DFT-r2SCAN gives orthorhombic ordered Sn0.5Si0.5O2 (Pmn2_1) a directional harmonic mean hole mass ⟨1/m_h*⟩⁻¹ of 1.546 m₀.

LDA+U predicts that tetragonal Ti2PbMgO6 (I4mm) (remark: doubtful: it relaxed to a cell whose proportions differ from the given one's by over 8%) has a directional harmonic mean hole mass ⟨1/m_h*⟩⁻¹ of 0.885 m₀.